Computed values

Within HSE06, the point defect Ni_Ca in CaAl2O4 (P21/m, No. 11) (1 in 4) (remark: doubtful: the result may have an error that comes from the set-up or the analysis) is found to have a ⟨d_NN⟩ (dopant site, 7-fold coordination) of 2.397 Å.